First-principles data

| Compound | Case | Method | Remark | Result |
|---|---|---|---|---|
| Ti-substituted Pca2₁ Hf0.75Zr0.25O2, 6.25% of cation sites | σ = 0, one Hf23Zr7Ti2O64 SQS supercell, coherent polarization reversal with polar/spacer layer exchange | r²SCAN+rVV10 | not checked against measurements | end-point energy difference of the switching path (final minus initial) at fixed dopant arrangement -1.3 meV per formula unit; spontaneous polarisation along c, taken as half the switched charge 53.8 μC cm⁻² |
| amorphous In-Zn-O with In:Zn = 2:1 | O atom (bonded to 4 In; to 3 In without the defect; 3.92 Å from the defect) at an O vacancy (charge 0; the missing O was bonded to 3 In and 1 Zn; nearest metals Zn at 1.8 Å, In at 1.8 Å, In at 2.5 Å, In at 2.7 Å and Zn at 3.8 Å) | DFT-r2SCAN | not checked against measurements; a learned potential made the glass; with the core hole its sign may differ | O 1s XPS binding energy shift (initial-state approximation) referenced to the mean of all O sites in the defect-free film -0.16 eV; O 1s binding energy shift in the initial-state approximation, relative to the same atom without the defect 0.09 eV |
| antipolar orthorhombic Pbca HfO2 with a neodymium cation fraction of 6.25% and a compensating oxygen-vacancy concentration of 1.56% of O sites | -2% biaxial strain relative to the polar phase's (001) plane, lowest-energy orientation for this phase, one Hf30Nd2O63 SQS cell | DFT-r2SCAN | not checked against measurements | shortest cell edge in the pseudocubic setting 4.953 Å; middle pseudocubic lattice parameter 5.169 Å; longest pseudocubic lattice parameter 5.267 Å |
| H at an interstitial site in amorphous In-Zn oxide (In:Zn = 1:1 at. ratio) | averaged over sites | HISS + transition-state theory with r²SCAN prefactors | a learned potential made the glass; not checked against measurements; in r2SCAN it would probably ionise first at some sites; a larger cell would probably lower r2SCAN's barrier at some sites; leaves out hops that are too fast for the theory, which lowers the mean | common logarithm of the jump frequency in s⁻¹ for the lowest-barrier H migration step among metal cations, charge state -1, at 100 °C 1.3 |
| bare Ge(100), with buckled dimers (p(2×2)) | O atom (bonded to Mo) of intact adsorbed MoOCl4, coverage 0.78 per nm² | r²SCAN ΔSCF on r²SCAN+rVV10 geometries | not checked against measurements; at best metastable, as a reacted form is lower; less sure, as electrons probably drifted into a level that the hole pulls down | O 1s core-electron binding energy shift (ΔCEBE) relative to O bound to Mo in an isolated MoOCl4 molecule -2.55 eV; final-state term of ΔBE(O 1s) vs. gas-phase MoOCl4 (reference O bonded to Mo) -1.66 eV |
| m-ZrO2 | zirconium-site lanthanum (La_Zr), spin state with total moment 3 μB for defect charge +2 and 2 μB for defect charge +1 | DFT-HSE06 | the same atoms are lower as another defect; the host itself traps this carrier about as well | ε(+1/+2) − Ev 0.32 eV; Ec − ε(+1/+2) 4.97 eV |
| α-Al2O3(0001) bearing 15.3 bridging OH per nm² (hydroxylated) | reaction O-H* + Al(iBu)3 → O-Al(iBu)2* + isobutane (first ligand exchange), computational cell spanning 1.37 nm^2 | transition-state theory on rev-vdW-DF2//r²SCAN+rVV10 | r2SCAN+rVV10 missed its lab check on barriers | log10(k/s⁻¹) from the adsorbed state at 100 °C 3.7; log10(k/s⁻¹) from the adsorbed state at 200 °C 5.7; log10(k/s⁻¹) from the adsorbed state at 300 °C 7.0; log10(k/s⁻¹) from the adsorbed state at 400 °C 7.9 |
| rutile SnO2 | oxygen-site silicon (Si_O) | DFT-r2SCAN | - | Bader charge on Si for defect charge state q = +5 3.30 e |